crystal	system	theory	remark	quadrupole coupling C_Q of ¹⁷O [MHz]	field-gradient asymmetry η
low-density non-crystalline InGaZnO₄ (mass density 4.75 g/cm³)	O atom (bonded to 3 In at 2.02 to 2.12 Å), defect-free, melt-quenched sample 3	r²SCAN	such values missed their lab check; a learned potential made the glass	3.73	0.66